{"formula": "reaction Ru(PhEt)(chd)* → Ru(chd)* + PhEt* on Ru(0001) precovered with 10.1 H per nm²", "case": "1.59 nm² cell, PhEt: ethylbenzene, chd: 1,3-cyclohexadiene", "xc": "harmonic transition-state theory on rev-vdW-DF2", "remark": "this method missed its lab check on clean surfaces' barriers; the search may have missed a lower arrangement of the layer; the path may rise further; any barrier to entering the layer is left out; only an estimate, as no saddle converged; may be too fast, as any rise to the separated fragments isn't counted", "log10 of the reaction probability per collision from the gas (300 °C, if the layer doesn't block it)": -3.0}